DFT results

At the HSEsol level, Cd substituting for Al in Al1 Cr3 Nb2 in R$\bar{3}$m, #166 (1 out of 4) shows a density of states within about 0.4 eV of the Fermi level of 0.452 states/eV per atom. At the vdW-DF2 level, As substituting for Ru in Ru2Al3 in I4/mmm (5.56% As) shows a density of states within about 0.4 eV of the Fermi level of 0.267 states/eV per atom. According to TASK, a neutral Ta vacancy in Ta2Ru3In in P4/mmm (24-atom cell) has a density of states within about 0.4 eV of the Fermi level of 0.190 states/eV per atom. According to PBEsol, Cl substituting for Te (3-fold site) in Rh5 Te8 in P$\bar{3}$m1, #164 (1 out of 16) has a density of states within about 0.4 eV of the Fermi level of 0.513 states/eV per atom. At the r2SCAN+SOC level, Al substituting for Sn in Pt2 Se8 Sn1 Ti1 in P3m1, #156 (1 out of 4) shows a density of states within about 0.4 eV of the Fermi level of 0.249 states/eV per atom. According to BEEF-vdW, In substituting for Al in manganese aluminum in P4/mmm, #123 (1 out of 16) has a density of states within about 0.4 eV of the Fermi level of 0.580 states/eV per atom, a spin polarisation near the Fermi level of -41.94 %, a net spin moment of the cell of 36.82 μB and a largest spin moment on one atom of 2.346 μB. According to PBEsol, a neutral Ge-site vacancy (3-fold site) in Ge4 Ni2 Zr3 in C2/m, #12 (supercell of 27 atoms) has a density of states within about 0.4 eV of the Fermi level of 0.541 states/eV per atom. According to r2SCAN, Zn substituting for Al (next to 6 Al, 2 Nb, 2 Ti and 2 W) in Al5 Nb1 Ti1 W1 in P4/mmm, #123 (1 out of 20) has a density of states within about 0.4 eV of the Fermi level of 0.484 states/eV per atom. At the r2SCAN+D3(BJ) level, a neutral S-site vacancy (site 6 of 8) in Mo1 S8 V2 W1 in P3m1, #156 (supercell of 36 atoms) shows a density of states within about 0.4 eV of the Fermi level of 0.163 states/eV per atom, a spin polarisation near the Fermi level of -51.25 %, a net spin moment of the cell of 5.807 μB and a largest spin moment on one atom of 0.957 μB. At the r2SCAN level, a neutral Cu-site vacancy in Co4 Cu1 Ti1 in F$\bar{4}$3m, #216 (supercell of 24 atoms) (remark: doubtful) shows a density of states within about 0.4 eV of the Fermi level of 0.885 states/eV per atom, a spin polarisation near the Fermi level of -55.18 %, a net spin moment of the cell of 22.05 μB and a largest spin moment on one atom of 1.780 μB. At the HSE06 level, CaPt4Ag in F-43m shows a density of states within about 0.4 eV of the Fermi level of 0.430 states/eV per atom. At the HSE06 level, Cr substituting for Fe in B4 Fe1 Nb1 in P6/mmm, #191 (1 out of 4) shows a density of states within about 0.4 eV of the Fermi level of 0.194 states/eV per atom, a spin polarisation near the Fermi level of -18.84 %, a net spin moment of the cell of 7.358 μB and a largest spin moment on one atom of 2.498 μB.